First-principles data

r2SCAN on r2SCAN+rVV10 geometries predicts that a free-standing (0001)-cut membrane of corundum-structured Al2O3 (R-3c) comprising 7 cationic layers (indexed on a 4.8 × 4.8 × 13.0 Å cell, 2×2 supercell, clean, 1 In substituting for Al per 78 Å² cell in the outermost cation layer) (remark: the same calculation in r2SCAN+rVV10 missed its lab check) has a ΔE_seg(In) relative to the middle of the film, < 0 if favorable of -0.703 eV per In.
LDA on r2SCAN+rVV10 geometries predicts that an isolated slab with 6 metal-atom layers built from bulk ferroelectric Pca21 ZrO2 in the (100) orientation (polar c axis, 1×2 surface cell (51 Å²), unpassivated, 2 In_Zr + 1 V_O per cell, In in the surface cation layer) (remark: the same calculation in r2SCAN+rVV10 missed its lab check; the doped film is only metastable; the doped film is only metastable with the dopants in the middle; includes a rearrangement of a face with the dopants in the middle) has a ΔE_seg(In) relative to the middle of the film, < 0 if favorable of -0.694 eV per In.